hydroxylated wurtzite ZnO(0001), with 5.6 bridging OH per nm², ordered monolayer of the aminosilane C16H37NSi (O-H* + R-SiMe2(NMe2) → O-SiMe2R* + HNMe2, R = dodecyl), coverage 2.77 molecules nm⁻², 1 per surface cell by optB88-vdW on rev-vdW-DF2 geometries (remark: this kind of calculation missed its lab check; the polar slab has an unscreened field; such changes were mostly too negative) => work function change upon coating (vacuum level shift, no band bending) 0.78 eV
unmodified TiN (100) surface, ordered monolayer of the phosphonic acid C11H26NO3P (R-PO(OH)2 → RPO3H* + ½ H2, R = 11-aminoundecyl), coverage 3.74 molecules nm⁻², 1 per surface cell by optB88-vdW on rev-vdW-DF2 geometries (remark: this kind of calculation missed its lab check; such changes were mostly too negative; noisy by about 0.05 eV) => coating-induced work function change -0.14 eV
bare W(110), ordered monolayer of the carboxylic acid C8H8O2 (R-COOH → RCOO* + ½ H2, R = benzyl), 4.72 molecules per nm², 2 per cell by rev-vdW-DF2 (remark: this kind of calculation missed its lab check; such changes were mostly too negative; a carboxylate has bent over, and binds through its carbon too) => coating-induced work function change -1.46 eV
bare TiO2(110) in the rutile structure, ordered monolayer of the thiol C11H25NS (R-SH → RS* + H*, R = 11-aminoundecyl, H* on a surface anion), coverage 5.23 molecules nm⁻², 2 per surface cell by rev-vdW-DF2 (remark: this kind of calculation missed its lab check; sensitive to the slab's thickness; such changes were mostly too negative; not every molecule is bonded to the surface; protons moved, so the layer isn't quite the equation's product) => work function change upon coating (vacuum level shift, no band bending) -0.37 eV
clean Ta(110), ordered monolayer of the sulfonic acid C10H5F17O3S (R-SO3H → RSO3* + ½ H2, R = 1H,1H,2H,2H-perfluorodecyl), coverage 3.72 molecules nm⁻², 2 per surface cell by r2SCAN+rVV10 on rev-vdW-DF2 geometries (remark: this kind of calculation missed its lab check; such changes were mostly too negative) => coating-induced work function change -1.46 eV
bare Cu(100), ordered monolayer of the phosphonic acid C11H23O3P (R-PO(OH)2 → RPO3H* + ½ H2, R = undec-10-enyl), 5.26 molecules per nm², 2 per cell by r2SCAN+rVV10 on rev-vdW-DF2 geometries (remark: this kind of calculation missed its lab check; such changes were mostly too negative; a proton has passed between the heads, so the equation gives their average form) => coating-induced work function change -0.56 eV
bare WC(0001), ending in W, ordered monolayer of the phosphonic acid C12H27O3P (R-PO(OH)2 → RPO3H* + ½ H2, R = dodecyl), 4.55 molecules per nm², 1 per cell by optB88-vdW on rev-vdW-DF2 geometries (remark: this kind of calculation missed its lab check; such changes were mostly too negative; noisy by about 0.05 eV) => coating-induced work function change -2.84 eV
unmodified RuO2 (110) surface, ordered monolayer of the carboxylic acid C5H10O2 (R-COOH → RCOO* + H*, R = butyl, H* on a surface anion), coverage 3.4 molecules nm⁻², 2 per surface cell by r2SCAN+rVV10 on rev-vdW-DF2 geometries (remark: this kind of calculation missed its lab check; r2SCAN+rVV10's magnetism here may be an artefact; such changes were mostly too negative; without spin, though the layer may be magnetic) => coating-induced work function change -0.67 eV